{"formula": "NaBiS₂ (sodium bismuth sulfide)", "sg": "C2/c", "case": "neutral Bi vacancy (V_Bi)", "xc": "r2SCAN+rVV10", "remark": "unsure", "ΔM_tot per vacancy [Bohr magnetons]": 0.00}
{"formula": "Gd₄VO₄Se₄", "sg": "C2/m", "case": "neutral vanadium vacancy (Vac_V)", "xc": "r2SCAN", "ΔM_tot per vacancy [Bohr magnetons]": -4.97}
{"formula": "Er₂RhSi₃", "sg": "P6₃/mmc", "case": "neutral Er vacancy (V_Er)", "xc": "r2SCAN+rVV10", "remark": "4f moments left out", "ΔM_tot per vacancy [Bohr magnetons]": 0.00}
{"formula": "Zr₅C₄N", "sg": "R3̄m", "case": "neutral N vacancy (V_N)", "xc": "r2SCAN", "ΔM_tot per vacancy [Bohr magnetons]": 0.00}
{"formula": "SnAs₂O₇", "sg": "P2₁/c", "case": "neutral O vacancy (V_O)", "xc": "r2SCAN", "ΔM_tot per vacancy [Bohr magnetons]": 0.00}
{"formula": "CrZr₃₁O₁₅N₃₃", "sg": "P1", "case": "neutral N vacancy (V_N)", "xc": "r2SCAN", "ΔM_tot per vacancy [Bohr magnetons]": 3}
{"formula": "Ti₄Ni₃Pd₉", "sg": "Amm2", "case": "neutral Ni vacancy (V_Ni)", "xc": "r2SCAN", "ΔM_tot per vacancy [Bohr magnetons]": 0.00}
{"formula": "In₂VO₄(AsO₄)", "sg": "Pmma", "case": "neutral O vacancy (Vac_O)", "xc": "r2SCAN", "ΔM_tot per vacancy [Bohr magnetons]": 0.00}